Computed values

DFT-r2SCAN gives a substitutional Cd impurity at the Mg site (Cd_Mg) in tetragonal magnesium difluoride (remark: this charge state isn't settled) a distance from the Cd atom to its nearest neighbour, F (charge +1) of 2.05 Å and a displacement of the Cd atom from the lattice site (charge +1) of 0.01 Å.